{"formula": "Zn3Ca2Sr", "sg": "P4/mmm", "xc": "r2SCAN+SOC", "formation energy [eV per atom]": -0.20}
{"formula": "Sn2GeSe3", "sg": "P3m1", "xc": "DFT-LDA", "formation energy [eV per atom]": -0.32}
{"formula": "ZnMgPb3Te5", "sg": "R3m", "xc": "rev-vdW-DF2", "formation energy [eV per atom]": -0.47}
{"formula": "Pt3Ru6Nb2Ta", "sg": "C2/m", "xc": "DFT (r2SCAN)", "formation energy [eV per atom]": -0.47}
{"formula": "WSr2O5", "sg": "C2/c", "xc": "DFT-LDA", "remark": "doubtful: it includes the strain energy of another functional's geometry", "formation energy [eV per atom]": -3.04}
{"formula": "PbHgSe2", "sg": "P3m1", "xc": "r2SCAN+D3(BJ)", "remark": "doubtful: it includes the strain energy of another functional's geometry", "formation energy [eV per atom]": -0.33}
{"formula": "AlTi3Zr2", "sg": "R-3m", "xc": "SevenNet-0 (machine-learned potential)", "formation energy [eV per atom]": -0.16}
{"formula": "Pb5C4Ge", "sg": "Cm", "xc": "DFT (r2SCAN)", "formation energy [eV per atom]": 1.21}
{"formula": "V7Ir", "sg": "I4/mmm", "xc": "DFT (r2SCAN)", "formation energy [eV per atom]": -0.31}
{"formula": "GaSbO3", "sg": "R3m", "xc": "MACE-MPA-0 (machine-learned potential)", "formation energy [eV per atom]": -1.64}
{"formula": "PtPdCa2Ge6", "sg": "Amm2", "xc": "hybrid DFT (HSE06)", "formation energy [eV per atom]": -0.56}
{"formula": "Ba3SiSe3SO", "sg": "Cm", "xc": "DFT (PBEsol)", "formation energy [eV per atom]": -1.86}
{"formula": "Ir3CoW2", "sg": "R-3m", "xc": "DFT (PBEsol)", "remark": "not the ground state", "formation energy [eV per atom]": 0.14}
{"formula": "Sn3STe5", "sg": "R3", "xc": "DFT-LDA", "remark": "doubtful: it includes the strain energy of another functional's geometry", "formation energy [eV per atom]": -0.12}
{"formula": "Hg3S2Se", "sg": "Cmc21", "xc": "PET-OMat-S+D3(BJ) (machine-learned potential)", "formation energy [eV per atom]": -0.18}
{"formula": "TaVSi2As2", "sg": "P4mm", "xc": "vdW-DF3-opt1", "formation energy [eV per atom]": -0.48}
{"formula": "LaNiZn", "sg": "P4/nmm", "xc": "DFT (PBEsol)", "formation energy [eV per atom]": -0.30}
{"formula": "ordered Ba0.5Sr0.5", "sg": "Pmmn", "xc": "PET-OMAD-S (machine-learned potential)", "formation energy [eV per atom]": 0.01}
{"formula": "GePbSi2C3Sn", "sg": "Cm", "xc": "PBEsol+D3(BJ)", "remark": "doubtful: it includes the strain energy of another functional's geometry", "formation energy [eV per atom]": 0.60}
{"formula": "ordered Mg0.25Cd0.75Se0.25Te0.75", "sg": "Amm2", "xc": "hybrid DFT (HSE06)", "remark": "doubtful: it includes the strain energy of another functional's geometry", "formation energy [eV per atom]": -0.73}
{"formula": "In2Al2N3As", "sg": "R3m", "xc": "DFT (PBEsol)", "formation energy [eV per atom]": -0.47}
{"formula": "PtMoZrHf", "sg": "P4mm", "xc": "TPSS", "formation energy [eV per atom]": -0.61}
{"formula": "GaIrMg", "sg": "I4mm", "xc": "DFT (PBEsol)", "formation energy [eV per atom]": -0.39}
{"formula": "ordered Hf0.5Ti0.5PdCuAl", "sg": "P-4m2", "xc": "MS-PBEl", "formation energy [eV per atom]": -0.64}
{"formula": "Mo3S3Se2Te", "sg": "Cm", "xc": "r2SCAN+rVV10", "formation energy [eV per atom]": -0.82}
{"formula": "AuKSeS", "sg": "Pmc21", "xc": "DFT (r2SCAN)", "formation energy [eV per atom]": -0.71}
{"formula": "InCuFeTi", "sg": "F-43m", "xc": "DFT (PBEsol)", "remark": "not the ground state", "formation energy [eV per atom]": -0.07}
{"formula": "ordered Hf0.8Zr0.2", "sg": "I4/m", "xc": "rev-vdW-DF2", "formation energy [eV per atom]": 0.06}
{"formula": "VTaSi2P2", "sg": "P4mm", "xc": "vdW-DF3-opt1", "formation energy [eV per atom]": -0.59}
{"formula": "InCu2Au3", "sg": "P-6m2", "xc": "DFT (PBEsol)", "formation energy [eV per atom]": 0.08}
{"formula": "InSc2YN4", "sg": "Pmmm", "xc": "DFT (PBEsol)", "formation energy [eV per atom]": -1.38}
{"formula": "AlAuTa2", "sg": "I4/mmm", "xc": "SOGGA", "formation energy [eV per atom]": -0.25}